- CaY4Bi5 intermetallic in Immm, (001) surface, terminated by half a layer of CaBi over Y: r2SCAN+rVV10 surface formation energy 0.9 J/m2
- SnGeTe2 in Pnma, Ge vacancy, in the growth that favours it most: r2SCAN+rVV10 with HSE06 band edges E_form at the VBM (q = 0) 0.21 eV, E_form at the VBM (q = -1) 0.22 eV, E_form at the VBM (q = -2) 0.27 eV
- SrAg2SiS4 in I222, Cd on Ag's site, in the growth that favours it most: r2SCAN with HSE06 band edges E_form at the VBM (q = +1) 0.60 eV, E_form at the VBM (q = -1) 2.84 eV
- C12H24MgO2 in P-1, (010) surface, ending in H (out of H2C) over H (out of 4 H), H, half a plane of C, half a plane of C, 3 H (out of 4 H), H, HC (out of H2C) and H2C, from the bulk band edges: hybrid DFT (HSE06) EA -0.7 eV